Simulation summary

Formula & System & Functional & Remark & Result \\
\hline
CH$_{3}$OH* → CH$_{2}$OH* + H* step on the (0001) facet of Ru precovered with 1.3 DMPD per nm² & 1.59 nm² cell, dmpd: 2,4-dimethylpentadienyl & harmonic transition-state theory on optB88-vdW//rev-vdW-DF2 & the same calculation in rev-vdW-DF2 missed its lab check on clean surfaces' barriers; any barrier to entering the layer is left out & log10 γ (reaction probability per gas-phase collision with the surface, no blocking by the layer, 300 °C) -4.4 \\
Si$_{3}$H$_{8}$* → SiH$_{3}$SiH$_{2}$SiH$_{2}$* + H* over Si-terminated TaSi$_{2}$(10$\bar{1}$2) in the presence of 3.9 N(CH$_{3}$)$_{2}$ per nm² & 1.53 nm² of surface per periodic cell & harmonic transition-state theory on r2SCAN+rVV10//rev-vdW-DF2 & the same calculation in rev-vdW-DF2 missed its lab check on clean surfaces' barriers; the surface itself rearranges; the layer rearranges into a higher form than its reference, and a lower one may exist; any barrier to entering the layer is left out & log10 γ (reaction probability per gas-phase collision with the surface, no blocking by the layer, 300 °C) -5.2 \\
reaction Al(CH$_{3}$)$_{3}$* → Al(CH$_{3}$)$_{2}$* + CH$_{3}$* on Rh(111) precovered with 1.9 acac per nm² & 1.57 nm² cell, acac: acetylacetonate & harmonic transition-state theory on RPBE//rev-vdW-DF2 & may be too fast, as any rise to the separated fragments isn't counted & log10 γ (reaction probability per gas-phase collision with the surface, no blocking by the layer, 300 °C) -6.5 \\
*MoO$_{2}$Cl$_{2}$ → *MoOCl$_{2}$ + *O on Mo(321) predosed with boron to 16.2 atoms nm⁻² & 1.11 nm² of surface per periodic cell & harmonic transition-state theory on rev-vdW-DF2 & this method missed its lab check on clean surfaces' barriers; the search may have missed a lower arrangement of the layer; may be too fast, as any rise to the separated fragments isn't counted & log10 of the probability of reaction per surface impingement from the gas at 300 °C 0.0 \\
HCl* → Cl* + H* on Si-terminated IrSi(011) (b < a < c setting) with 12.7 F/nm² preadsorbed & 1.57 nm² of surface per periodic cell & harmonic transition-state theory on RPBE//rev-vdW-DF2 & the layer has a lower arrangement that the search missed; the surface itself rearranges; counts from the reactant's rearranged layer; the search may have missed a lower arrangement of the layer; may include a further rebuilding of the surface; the layer is metastable; any barrier to entering the layer is left out; only an estimate, as no saddle converged & log10 γ (reaction probability per gas-phase collision with the surface, no blocking by the layer, 300 °C) -8.6 \\
reaction AlH3(N(CH3)3)* → AlH2(N(CH3)3)* + H* on Al/Ir-terminated IrAl(110) precovered with 2.9 PF3 per nm² & 1.02 nm² of surface per periodic cell & harmonic transition-state theory on RPBE//rev-vdW-DF2 & may be too fast, as any rise to the separated fragments isn't counted & log10 γ (reaction probability per gas-phase collision with the surface, no blocking by the layer, 300 °C) 0.0 \\
reaction Co(tmeda)Cl2* → Co(tmeda)Cl* + Cl* on Si-terminated CoSi2(111) precovered with 5.4 CH3 per nm² & 1.49 nm² cell, tmeda: tetramethylethylenediamine & harmonic transition-state theory on RPBE//rev-vdW-DF2 & the surface itself rearranges; the barrier may be too low, as DFT didn't follow the whole path; any barrier to entering the layer is left out; may be too fast, as any rise to the separated fragments isn't counted & log10 γ (reaction probability per gas-phase collision with the surface, no blocking by the layer, 300 °C) -7.0 \\
H$_{2}$O* dissociation to OH* and H* on the Ir(211) surface with 1.6 preadsorbed EtCp ligands per nm² & 1.82 nm² of surface per periodic cell & harmonic transition-state theory on RPBE//rev-vdW-DF2 & any barrier to entering the layer is left out & log10 γ (reaction probability per gas-phase collision with the surface, no blocking by the layer, 300 °C) -4.6 \\
the reaction RuF5* → RuF4* + F* on Ru/Si-terminated CsCl-type RuSi(110) precovered with 16.5 Ru per nm² & 0.97 nm² cell & harmonic transition-state theory on optB88-vdW//rev-vdW-DF2 & the same calculation in rev-vdW-DF2 missed its lab check on clean surfaces' barriers; may be too fast, as any rise to the separated fragments isn't counted & log10 of the probability of reaction per surface impingement from the gas at 300 °C 0.0 \\
reaction Sc(acac)3* → Sc(CH3C(O)CHC(CH2)O)(acac)2* + H* on Al/Sc-terminated Al3Sc(111) precovered with 10.3 Sc per nm² & 2.03 nm² cell, acac: acetylacetonate & harmonic transition-state theory on optB88-vdW//rev-vdW-DF2 & the same calculation in rev-vdW-DF2 missed its lab check on clean surfaces' barriers; the surface itself rearranges; may be too fast, as any rise to the separated fragments isn't counted & log10 of the probability of reaction per surface impingement from the gas at 300 °C 0.0 \\
reaction AlI3* → AlI2* + I* on Al-terminated θ-CuAl2(001) precovered with 2.2 Me-amd per nm² & 1.83 nm² cell, Me-amd: N,N'-dimethylacetamidinate & harmonic transition-state theory on rev-vdW-DF2 & this method missed its lab check on clean surfaces' barriers; the layer has a lower arrangement that the search missed; the layer rearranges into a higher form than its reference, and a lower one may exist; may be too fast, as any rise to the separated fragments isn't counted & log10 γ (reaction probability per gas-phase collision with the surface, no blocking by the layer, 300 °C) 0.0 \\
the reaction Ni(iPr-dad)2* → Ni(CH3CH(CH3)NCHCHNC(CH3)CH3)(iPr-dad)* + H* on Ni/Si-terminated NiSi(111) precovered with 1.3 N(CH3)2 per nm² & 1.54 nm² cell, iPr-dad: 1,4-diisopropyl-1,4-diazabutadiene & harmonic transition-state theory on r2SCAN+rVV10//rev-vdW-DF2 & the same calculation in rev-vdW-DF2 missed its lab check on clean surfaces' barriers; any barrier to entering the layer is left out; may be too fast, as any rise to the separated fragments isn't counted & log10 γ (reaction probability per gas-phase collision with the surface, no blocking by the layer, 300 °C) 0.0 \\
Ti(CH$_{3}$)Cl$_{3}$* → Ti(CH$_{3}$)Cl$_{2}$* + Cl* over Al-terminated Al$_{3}$Ti(110) in the presence of 3.6 CH$_{3}$CH(CH$_{2}$)CH$_{3}$ per nm² & 1.4 nm² of surface per periodic cell & harmonic transition-state theory on RPBE//rev-vdW-DF2 & the barrier may be too high, as the path starts above the reactants' lowest state; DFT didn't follow the whole path; may be too fast, as any rise to the separated fragments isn't counted & log10 γ (reaction probability per gas-phase collision with the surface, no blocking by the layer, 300 °C) -27.4 \\
SiH$_{2}$I$_{2}$* → SiH$_{2}$I* + I* over Si-terminated Mo$_{3}$Si(110) in the presence of 3.7 N(CH$_{3}$)$_{2}$ per nm² & 1.35 nm² of surface per periodic cell & harmonic transition-state theory on RPBE//rev-vdW-DF2 & the layer rearranges into a higher form than its reference, and a lower one may exist; the search may have missed a lower arrangement of the layer; any barrier to entering the layer is left out & log10 γ (reaction probability per gas-phase collision with the surface, no blocking by the layer, 300 °C) -10.2 \\
the reaction Mo(N(CH3)2)4* → Mo(CH3NCH2)(N(CH3)2)3* + H* on Si-terminated tetragonal MoSi2(112) precovered with 6.1 Cl per nm² & 1.65 nm² cell & harmonic transition-state theory on RPBE//rev-vdW-DF2 & the surface itself rearranges; the layer rearranges into a higher form than its reference, and a lower one may exist; the search may have missed a lower arrangement of the layer; may include a further rebuilding of the surface; any barrier to entering the layer is left out; may be too fast, as any rise to the separated fragments isn't counted & log10 γ (reaction probability per gas-phase collision with the surface, no blocking by the layer, 300 °C) -46.4 \\
reaction AlH3(N(CH3)3)* → AlH2(N(CH3)3)* + H* on Al-terminated γ-TiAl(110) precovered with 8.8 Cl per nm² & 1.37 nm² of surface per periodic cell & harmonic transition-state theory on r2SCAN+rVV10//rev-vdW-DF2 & the same calculation in rev-vdW-DF2 missed its lab check on clean surfaces' barriers; the layer has a lower arrangement that the search missed; the surface itself rearranges; counts from the reactant's rearranged layer; the search may have missed a lower arrangement of the layer; may include a further rebuilding of the surface; the layer is metastable; no saddle, as the path falls straight to the products; the slab's lower magnetic state isn't used; may be too fast, as any rise to the separated fragments isn't counted & log10 γ (reaction probability per gas-phase collision with the surface, no blocking by the layer, 300 °C) 0.0 \\
reaction Al(N(CH3)2)3* → Al(N(CH3)2)2* + N(CH3)2* on Al-terminated RuAl(100) precovered with 3.1 N(CH3)2 per nm² & 1.61 nm² of surface per periodic cell & harmonic transition-state theory on RPBE//rev-vdW-DF2 & the layer rearranges into a higher form than its reference, and a lower one may exist; the search may have missed a lower arrangement of the layer; any barrier to entering the layer is left out; may be too fast, as any rise to the separated fragments isn't counted & log10 γ (reaction probability per gas-phase collision with the surface, no blocking by the layer, 300 °C) -22.5 \\
surface reaction SiH$_{4}$* → SiH$_{3}$* + H* over CoSi(100) (Co/Si termination) at an acac coverage of 2.6 per nm² & 1.56 nm² cell, acac: acetylacetonate & harmonic transition-state theory on rev-vdW-DF2 & this method missed its lab check on clean surfaces' barriers; the barrier may be too high, as the path starts above the reactants' lowest state; any barrier to entering the layer is left out & log10 γ (reaction probability per gas-phase collision with the surface, no blocking by the layer, 300 °C) -0.1 \\
surface reaction SiH$_{2}$Cl$_{2}$_ad → SiHCl$_{2}$_ad + H_ad on Si-terminated NbSi$_{2}$(10$\bar{1}$2) in the presence of 16.3 coadsorbed F per nm² & 1.53 nm² of surface per periodic cell & harmonic transition-state theory on rev-vdW-DF2 & this method missed its lab check on clean surfaces' barriers; the layer has a lower arrangement that the search missed; the surface itself rearranges; counts from the reactant's rearranged layer; may include a further rebuilding of the surface; no saddle, and the path may rise further & log10 γ (reaction probability per gas-phase collision with the surface, no blocking by the layer, 300 °C) -12.1 \\
RhCl(CO)$_{2}$* → Rh(CO)$_{2}$* + Cl* on Si-terminated RhSi(011) (MnP type, b < a < c) with 7.6 I nm⁻² preadsorbed & 1.58 nm² of surface per periodic cell & harmonic transition-state theory on optB88-vdW//rev-vdW-DF2 & the same calculation in rev-vdW-DF2 missed its lab check on clean surfaces' barriers; any barrier to entering the layer is left out; the saddle is mainly another motion than the bond's breaking; may be too fast, as any rise to the separated fragments isn't counted & log10 γ (reaction probability per gas-phase collision with the surface, no blocking by the layer, 300 °C) -3.8 \\
the reaction SiI3OCH(CH3)2* → CH3CH(CH3)O* + SiI3* on Si-terminated C49-TiSi2(021) (axes a < c < b) & - & harmonic transition-state theory on RPBE//rev-vdW-DF2 & only an estimate, as no saddle converged; further bonds break past the saddle & log10 of the probability of reaction per surface impingement from the gas at 300 °C -15.8 \\